First-principles data

compound	case	method	bond length N-Y (the shortest at the defect) [Å]
C-type Y2O3	pair made of an O vacancy and a N atom occupying an O lattice site, C1-symmetric defect with net charge +1	PBEsol at r²SCAN's lattice	2.175